First-principles data

compound, case, functional, remark, result
cuprite Cu2O, Bi substitutional on Cu (Bi(Cu)), r²SCAN with HSE06 band edges, -, zero phonon line (hole capture at charge 0) 1.06 eV; relaxation energy (hole capture at charge 0) 0.06 eV; emission width at 300 K (hole capture at charge 0) 0.13 eV
tetragonal ZrO2, Se substitutional on O (Se(O)), r²SCAN with HSE06 band edges, the carriers may be the host's own, zero phonon line (hole capture at charge -2) 5.05 eV; relaxation energy (hole capture at charge -2) 0.69 eV; mean phonon energy (hole capture at charge -2) 58 meV; classical barrier to nonradiative capture (hole capture at charge -2) 6.83 eV; emission width at 300 K (hole capture at charge -2) 0.53 eV